{"formula": "cubic Mg₂AuAg", "sg": "Fm-3m", "xc": "LDA", "lowest Γ-point phonon frequency excluding acoustic modes (imaginary reported as negative) [cm-1]": 81.37}
{"formula": "monoclinic TaMo₅", "sg": "P2/m", "xc": "PW91", "lowest Γ-point phonon frequency excluding acoustic modes (imaginary reported as negative) [cm-1]": 122.4}
{"formula": "cubic AuAgZn₂", "sg": "Fm-3m", "case": "under biaxial strain of +2.4% in the (001) plane", "xc": "r²SCAN", "lowest Γ-point phonon frequency excluding acoustic modes (imaginary reported as negative) [cm-1]": 87.20}
{"formula": "tetragonal MnFe", "sg": "P4/mmm", "case": "ε_[001] = +1.6%, uniaxial", "xc": "MEAM (force field)", "lowest Γ-point phonon frequency excluding acoustic modes (imaginary reported as negative) [cm-1]": 132.4}
{"formula": "cubic YLu₃Ni₄Sb₄", "sg": "P-43m", "case": "at a pressure of 3 GPa", "xc": "MACE-MPA-0 (machine-learned potential)", "lowest Γ-point phonon frequency excluding acoustic modes (imaginary reported as negative) [cm-1]": 82.73}
{"formula": "chalcopyrite LiInTe₂", "case": "under biaxial strain of +4.5% in the (001) plane", "xc": "SevenNet-l3i5 (machine-learned potential)", "lowest Γ-point phonon frequency excluding acoustic modes (imaginary reported as negative) [cm-1]": 39.83}
{"formula": "Pb2SSe", "sg": "R-3m", "xc": "LDA", "lowest Γ-point phonon frequency excluding acoustic modes (imaginary reported as negative) [cm-1]": 59.44}
{"formula": "Li4NCl", "sg": "R-3m", "case": "-3% biaxial strain in the (0001) plane, other dimensions held", "xc": "GGA-PBEsol", "lowest Γ-point phonon frequency excluding acoustic modes (imaginary reported as negative) [cm-1]": 149.3, "⟨ε∞⟩": 4.161}
{"formula": "monoclinic CoPt₂NiSi₄", "sg": "Pm", "xc": "SevenNet-0 (machine-learned potential)", "lowest Γ-point phonon frequency excluding acoustic modes (imaginary reported as negative) [cm-1]": 62.46}
{"formula": "SrIn2P2", "sg": "P63/mmc", "xc": "r²SCAN", "lowest Γ-point phonon frequency excluding acoustic modes (imaginary reported as negative) [cm-1]": 37.07}
{"formula": "LiDy4FeCd2", "sg": "R-3m", "xc": "SevenNet-l3i5 (machine-learned potential)", "lowest Γ-point phonon frequency excluding acoustic modes (imaginary reported as negative) [cm-1]": 35.35}
{"formula": "tetragonal In₂GaPSb₂", "sg": "I-4m2", "case": "ε_[001] = +1%, uniaxial", "xc": "GGA-PBEsol", "lowest Γ-point phonon frequency excluding acoustic modes (imaginary reported as negative) [cm-1]": 42.91}
{"formula": "RuNi3Si8", "sg": "Cmmm", "xc": "PET-OMat-S (machine-learned potential)", "lowest Γ-point phonon frequency excluding acoustic modes (imaginary reported as negative) [cm-1]": 84.14}
{"formula": "cubic perovskite CaTiO₃", "xc": "MACE-MPA-0+D3(BJ) (machine-learned potential)", "lowest Γ-point phonon frequency excluding acoustic modes (imaginary reported as negative) [cm-1]": -113.9}
{"formula": "Ca2ZnO2Cl2", "sg": "I4/mmm", "case": "at 10 GPa", "xc": "PET-OMAD-S (machine-learned potential)", "lowest Γ-point phonon frequency excluding acoustic modes (imaginary reported as negative) [cm-1]": 121.0}
{"formula": "Mg2SnTiO6", "sg": "Pmm2", "xc": "GGA-PBEsol", "lowest Γ-point phonon frequency excluding acoustic modes (imaginary reported as negative) [cm-1]": -125.1}
{"formula": "InGa3SeS3", "sg": "P3m1", "case": "-3% uniaxial strain along [0001], other dimensions held", "xc": "PBE+D3(BJ)", "lowest Γ-point phonon frequency excluding acoustic modes (imaginary reported as negative) [cm-1]": 27.08}
{"formula": "rhombohedral Sn₂SSe", "sg": "R-3m", "xc": "LDA", "lowest Γ-point phonon frequency excluding acoustic modes (imaginary reported as negative) [cm-1]": -28.08}
{"formula": "trigonal Li₂Ca₂Mg₂O₅", "sg": "P-3m1", "xc": "MACE-MPA-0 (machine-learned potential)", "lowest Γ-point phonon frequency excluding acoustic modes (imaginary reported as negative) [cm-1]": 120.4}
{"formula": "2H-CuGaO2", "sg": "P63/mmc", "xc": "PET-OMAD-S (machine-learned potential)", "lowest Γ-point phonon frequency excluding acoustic modes (imaginary reported as negative) [cm-1]": 45.05}
{"formula": "tetragonal LaYAl₂O₆", "sg": "P4/mmm", "xc": "GGA-PBEsol", "lowest Γ-point phonon frequency excluding acoustic modes (imaginary reported as negative) [cm-1]": -75.93, "⟨ε∞⟩": 4.756}
{"formula": "wurtzite MgTe", "sg": "P6₃mc", "xc": "MACE-MPA-0 (machine-learned potential)", "lowest Γ-point phonon frequency excluding acoustic modes (imaginary reported as negative) [cm-1]": 36.45}
{"formula": "tetragonal MgZn₂O₃", "sg": "I-4m2", "case": "(100) in-plane biaxial strain of +1%, no out-of-plane cell relaxation", "xc": "GGA-PBEsol", "lowest Γ-point phonon frequency excluding acoustic modes (imaginary reported as negative) [cm-1]": 115.3, "⟨ε∞⟩": 4.270, "n_avg (long-wavelength limit, mean over directions)": 2.066}
{"formula": "Ba2ZrHfO6", "sg": "P4/mmm", "xc": "GGA-PBEsol", "lowest Γ-point phonon frequency excluding acoustic modes (imaginary reported as negative) [cm-1]": 80.19, "⟨ε∞⟩": 4.828, "n_avg (long-wavelength limit, mean over directions)": 2.197, "birefringence n∥ − n⊥ relative to the optic axis": -0.001}
{"formula": "monoclinic YLaSi₂O₇", "sg": "C2", "xc": "GGA-PBE", "lowest Γ-point phonon frequency excluding acoustic modes (imaginary reported as negative) [cm-1]": 63.53}
{"formula": "rhombohedral La₂FeAlO₆", "sg": "R-3", "xc": "PET-OMat-S (machine-learned potential)", "lowest Γ-point phonon frequency excluding acoustic modes (imaginary reported as negative) [cm-1]": 46.53}
{"formula": "tetragonal Y₂ScInN₄", "sg": "I4/mmm", "xc": "SevenNet-l3i5 (machine-learned potential)", "lowest Γ-point phonon frequency excluding acoustic modes (imaginary reported as negative) [cm-1]": 134.3}
{"formula": "hexagonal Sc₂InGaS₆", "sg": "P-6m2", "xc": "MACE-MPA-0 (machine-learned potential)", "lowest Γ-point phonon frequency excluding acoustic modes (imaginary reported as negative) [cm-1]": -149.6}
{"formula": "Zn4SnSiO8", "sg": "F-43m", "xc": "GGA-PBE", "lowest Γ-point phonon frequency excluding acoustic modes (imaginary reported as negative) [cm-1]": 69.06, "birefringence n∥ − n⊥ relative to the optic axis": 0.000}
{"formula": "GaAlAsSb", "sg": "P3m1", "xc": "CHGNet 0.3.0 (machine-learned potential)", "lowest Γ-point phonon frequency excluding acoustic modes (imaginary reported as negative) [cm-1]": 37.95}
{"formula": "rhombohedral IrCo₂NiSi₈", "sg": "R3m", "xc": "SevenNet-l3i5 (machine-learned potential)", "lowest Γ-point phonon frequency excluding acoustic modes (imaginary reported as negative) [cm-1]": 47.53}
{"formula": "wurtzite InSb", "sg": "P6₃mc", "case": "under biaxial strain of +1.2% in the (11-20) plane", "xc": "PET-OMAD-S+D3(BJ) (machine-learned potential)", "lowest Γ-point phonon frequency excluding acoustic modes (imaginary reported as negative) [cm-1]": 28.24}